{"compound": "LaLi3Mn2", "space_group": "P6/mmm", "system": "+1.2% uniaxial strain along [1-100]", "method": "PET-OMat-S (machine-learned potential)", "energy relative to the unstrained cell [meV/atom]": 0.238, "uniaxial stress, positive in tension [GPa]": 0.281}
{"compound": "CdLu2S4 thiospinel", "system": "-1.6% biaxial strain in the (001) plane", "method": "PBE", "energy relative to the unstrained cell [meV/atom]": 3.227, "mean in-plane stress, positive in tension [GPa]": -1.249}
{"compound": "hexagonal GeO2", "system": "-1.2% biaxial strain in the (0001) plane", "method": "LDA", "energy relative to the unstrained cell [meV/atom]": 1.099, "mean in-plane stress, positive in tension [GPa]": -0.903}
{"compound": "Cd2PI", "space_group": "P3m1", "system": "+3% uniaxial strain along [11-20], other dimensions held", "method": "LDA", "energy relative to the unstrained cell [meV/atom]": 5.741, "uniaxial stress, positive in tension [GPa]": 1.989}
{"compound": "Ag2Ba3", "space_group": "R-3", "system": "+2% uniaxial strain along [11-20], other dimensions held", "method": "MACE-MPA-0 (machine-learned potential)", "energy relative to the unstrained cell [meV/atom]": 1.031, "uniaxial stress, positive in tension [GPa]": 0.388}
{"compound": "BaEuHfO6Ti", "space_group": "F-43m", "system": "-1% biaxial strain in the (001) plane", "method": "CHGNet 0.3.0+D3(BJ) (machine-learned potential)", "energy relative to the unstrained cell [meV/atom]": 2.635, "mean in-plane stress, positive in tension [GPa]": -3.281}
{"compound": "BaO6SrZr2", "space_group": "P4/mmm", "system": "+1.5% uniaxial strain along [100], other dimensions held", "method": "PET-OMAD-S+D3(BJ) (machine-learned potential)", "energy relative to the unstrained cell [meV/atom]": 3.117, "uniaxial stress, positive in tension [GPa]": 4.611}
{"compound": "O2Si", "space_group": "Ima2", "system": "-2% uniaxial strain along [100]", "method": "non-SCC DFTB (tight binding)", "energy relative to the unstrained cell [meV/atom]": 0.676, "uniaxial stress, positive in tension [GPa]": -0.584}
{"compound": "RuTeTi", "space_group": "F-43m", "system": "+4.5% biaxial strain in the (111) plane, other dimensions held", "method": "PET-OMAD-S (machine-learned potential)", "energy relative to the unstrained cell [meV/atom]": 65.12, "mean in-plane stress, positive in tension [GPa]": 11.46}
{"compound": "rock-salt SnTe", "system": "+0.8% uniaxial strain along [110]", "method": "vdW-DF-cx", "energy relative to the unstrained cell [meV/atom]": 0.285, "uniaxial stress, positive in tension [GPa]": 0.317}
{"compound": "Ti3MoSi8", "space_group": "C222", "system": "+1% biaxial strain in the (001) plane", "method": "CHGNet 0.3.0 (machine-learned potential)", "energy relative to the unstrained cell [meV/atom]": 1.633, "mean in-plane stress, positive in tension [GPa]": 1.657}
{"compound": "NiPt", "space_group": "R-3m", "system": "+3% shear strain between [0001] and [11-20]", "method": "MEAM (force field)", "energy relative to the unstrained cell [meV/atom]": 2.703, "shear stress [GPa]": 2.188}
{"compound": "BaO6SrTi2", "space_group": "R3m", "system": "-2.4% biaxial strain in the (0001) plane, other dimensions held", "method": "MACE-MPA-0 (machine-learned potential)", "energy relative to the unstrained cell [meV/atom]": 16.84, "mean in-plane stress, positive in tension [GPa]": -9.279}
{"compound": "CuMnSb", "space_group": "I-4m2", "system": "+2.25% biaxial strain in the (110) plane, other dimensions held", "method": "MACE-MPA-0 (machine-learned potential)", "energy relative to the unstrained cell [meV/atom]": 7.742, "mean in-plane stress, positive in tension [GPa]": 2.780}
{"compound": "hcp Rh", "system": "+0.5% uniaxial strain along [0001]", "method": "GFN1-xTB (tight binding)", "energy relative to the unstrained cell [meV/atom]": 0.082, "uniaxial stress, positive in tension [GPa]": 0.642}
{"compound": "CdTe2Zn", "space_group": "R3m", "system": "-1.5% biaxial strain in the (0001) plane", "method": "AM05", "energy relative to the unstrained cell [meV/atom]": 4.629, "mean in-plane stress, positive in tension [GPa]": -1.266}